[r2SCAN meta-GGA] cadmium chloride (CdCl2) (R-3m), 2D slab, 3 ML: electron affinity = 4.10 eV